First-principles data

gaseous WCl5(C2H4) (name: pentachloro(ethylene)tungsten) was studied in ωB97M-V without VV10//ωB97X-D3(BJ), where its permanent dipole moment (PDM) equals 3.35 D. Within ωB97M-V without VV10//ωB97X-D3(BJ), gaseous PH2(OiPr) (name: isopropoxyphosphine) is found to have a permanent dipole moment (PDM) of 1.95 D. an isolated Li⁰–Hf⁰ atom pair (lowest-energy state found, μ > 0 for Hf(δ+) polarity) was studied in scalar-relativistic r²SCAN, where its dipole moment function μ(R) at R = 1.5 Å equals 0.03 D, its dipole moment function μ(R) at R = 1.6 Å equals -0.28 D, its dipole moment function μ(R) at R = 1.8 Å equals -1.95 D, its dipole moment function μ(R) at R = 2 Å equals -2.11 D, its dipole moment function μ(R) at R = 2.2 Å equals -2.21 D and its dipole moment function μ(R) at R = 2.4 Å equals -2.38 D. gaseous MoF5(NEt2) was studied in PBE0-D3(BJ), where its dipole moment of the molecule, μ equals 6.43 D, its HOMO energy, E_HOMO equals -8.27 eV, its theoretical E_LUMO − E_HOMO equals 3.81 eV, its ZPVE equals 397.7 kJ/mol, its standard entropy S° at 298 K equals 493 J/(mol K) and its calculated harmonic wavenumber of the strongest IR absorption band equals 698 cm-1. Within ωB97X-D3(BJ), gaseous Mo(OSiH2OSiH2OSiH2Cl)Cl4 is found to have an electric dipole magnitude of 3.71 D. Within ωB97X-D3(BJ), gaseous MoO2(OSiH2OSiH2OSiH2Br)Br is found to have an electric dipole magnitude of 2.15 D. an isolated He⁰–Br⁰ atom pair (lowest-energy state found, μ > 0 for Br(δ+) polarity) was studied in scalar-relativistic r²SCAN, where its dipole moment function μ(R) at R = 0.7 Å equals 3.03 D, its dipole moment function μ(R) at R = 0.8 Å equals 2.50 D, its dipole moment function μ(R) at R = 0.9 Å equals 1.05 D, its dipole moment function μ(R) at R = 1 Å equals -2.35 D, its dipole moment function μ(R) at R = 1.1 Å equals -2.76 D and its dipole moment function μ(R) at R = 1.2 Å equals -2.17 D. Within ωB97M-V without VV10//ωB97X-D3(BJ), gaseous CoCp(CO)(N2) (name: carbonyl(cyclopentadienyl)(dinitrogen)cobalt) (remark: a ground state's spin is unsure) is found to have a permanent dipole moment (PDM) of 1.45 D. gaseous PtH(NH2)Cl2(CO) was studied in ωB97X-D3(BJ), where its electric dipole magnitude equals 1.08 D. an isolated H⁰–Kr⁰ atom pair (lowest-energy state found, μ > 0 for Kr(δ+) polarity) was studied in scalar-relativistic r²SCAN, where its dipole moment function μ(R) at R = 0.25 Å equals 1.10 D, its dipole moment function μ(R) at R = 0.3 Å equals 1.22 D, its dipole moment function μ(R) at R = 0.35 Å equals 1.44 D, its dipole moment function μ(R) at R = 0.4 Å equals 1.74 D, its dipole moment function μ(R) at R = 0.45 Å equals 2.09 D and its dipole moment function μ(R) at R = 0.5 Å equals 2.40 D. Within ωB97X-D3(BJ), gaseous MoH(OH)Cl3 is found to have an electric dipole magnitude of 3.24 D. an isolated Co⁰–Bi⁰ atom pair (lowest-energy state found, μ > 0 for Bi(δ+) polarity) was studied in scalar-relativistic r²SCAN, where its dipole moment function μ(R) at R = 0.8 Å equals -1.49 D, its dipole moment function μ(R) at R = 0.9 Å equals -0.06 D, its dipole moment function μ(R) at R = 1 Å equals -0.02 D, its dipole moment function μ(R) at R = 1.1 Å equals 0.57 D, its dipole moment function μ(R) at R = 1.2 Å equals 0.07 D and its dipole moment function μ(R) at R = 1.3 Å equals 0.26 D.